Calculated properties

r2SCAN+D3(BJ) gives monoclinic B2O9S2 (C2) a theoretical band gap of 7.79 eV.
rev-vdW-DF2 predicts that trigonal HfMoSe10Ti3 (P3m1) has a volume of 21.7 Å³/atom.
DFT (PBEsol) gives orthorhombic NbO8TaY2 (Pnc2) (at 12 GPa) (remark: doubtful) an electron effective mass of 1.04 m_e.
DFT (PBEsol) gives monoclinic AgCuGa2SeTe3 (Cm) a volume of 26.9 Å³/atom.
SOGGA gives In2Ge2S7 (Fd-3m) a volume of 19.9 Å³/atom.
DFT (PBEsol) gives orthorhombic Co6GeMn5 (Immm) (+2% uniaxial strain along [001]) a magnetic moment of 1.75 μB/atom.
PET-OMat-S (machine-learned potential) gives orthorhombic CrCuO4 (Cmcm) (+0.8% uniaxial strain along [100]) an energy relative to the unstrained cell of 0.278 meV/atom and a uniaxial stress, positive in tension of 0.932 GPa.
DFT (r2SCAN) predicts that orthorhombic Ta2Zn (Fmmm) (-1% uniaxial strain along [010]) has a density of states within about 0.2 eV of the Fermi level of 0.693 states/eV per atom, a mean Fermi velocity of 4.662 10⁵ m/s, an energy relative to the unstrained cell of 0.832 meV/atom and a uniaxial stress, positive in tension of -1.644 GPa.